Computed values

polar o-HfO₂ (011) (bulk Pmn2_1, free-standing slab, 5 cation layers), indexed on a 3.4 × 5.1 × 3.8 Å cell, in-plane lattice relaxed, with areas as cut, bare, faces named by its polarization as cut | r2SCAN+rVV10 (remark: not checked against measurements; the film left that phase as it relaxed, and what it became depends on the search) | lower principal in-plane strain from the bulk's lattice (positive if tensile): -3.24 % | higher principal in-plane strain from the bulk's lattice (positive if tensile): 1.76 % | energy gained by relaxing the in-plane lattice: 38.6 meV per cation